{"formula": "Hf3ScCo2", "sg": "Fmm2, #42", "xc": "optB88-vdW", "remark": "doubtful: it includes the strain energy of another functional's geometry", "mixing energy relative to Sc2Co and Hf2Co in the I4/mcm structure [meV/atom]": 14.29}
{"formula": "YMoC2", "sg": "P63/mmc", "case": "on the lattice of ScMoC2", "xc": "SG4", "electronic density of states near the Fermi level (within about 0.2 eV) [states/eV per atom]": 0.395}
{"formula": "Nb2W3Al", "sg": "R-3m", "case": "on the lattice of Nb2V3Al", "xc": "WC", "electronic density of states near the Fermi level (within about 0.2 eV) [states/eV per atom]": 0.455}
{"formula": "AgGaCl3Br", "sg": "P1", "case": "+2% uniaxial strain along [100], other dimensions held", "xc": "HISS", "lowest optical phonon frequency at Γ (imaginary shown as negative) [1/cm]": 23.46}